Crystal & Symmetry & Functional & Remark & Magnetic moment [Bohr magnetons per atom] \\
\hline
Ag$_{4}$Mg$_{8}$ZnAl$_{3}$Te$_{16}$ & P-4m2, No. 115 & r2SCAN & - & 0.0 \\
BaGdB3C3 & Cmce & r2SCAN & - & 0.0 \\
Ca$_{2}$Hf$_{9}$P$_{12}$ & C2/m, No. 12 & r2SCAN & - & 0.0 \\
SrMnSiO$_{5}$ & C2/c, No. 15 & r2SCAN & - & 0.0 \\
MgFe$_{17}$Hg$_{4}$Zn$_{4}$ & P4/m, No. 83 & r2SCAN & - & 1.8 \\
Na$_{3}$Ga$_{3}$As$_{4}$O$_{12}$ & F-43c, No. 219 & r2SCAN & - & 0.0 \\
BeGeN2 & I-42d & HSE06 & - & 0.0 \\
cadmium thiogermanate & Cc, No. 9 & HSE06 & - & 0.0 \\
Ti$_{5}$O$_{9}$ & Cm, No. 8 & r2SCAN & the magnetic order is undecided & 0.1 \\
PaNi$_{2}$Ga & Fm-3m, No. 225 & r2SCAN & - & 0.0 \\
Ta$_{16}$Os$_{16}$Ir$_{16}$Zn$_{15}$Al & I-43m, No. 217 & r2SCAN & - & 0.0 \\
Sc3TaC2 & R-3m & r2SCAN & - & 0.0 \\
SrAg$_{6}$As$_{2}$ & P4/mmm, No. 123 & r2SCAN & - & 0.0 \\
Ac$_{2}$O$_{2}$(CN$_{2}$) & Cmce, No. 64 & r2SCAN & - & 0.0 \\
K$_{5}$Pt$_{2}$H$_{2}$S$_{4}$O$_{12}$Cl$_{4}$F & Cm, No. 8 & r2SCAN & - & 0.0 \\
MnFe$_{7}$Co$_{3}$Al & Pmm2, No. 25 & r2SCAN & - & 0.0 \\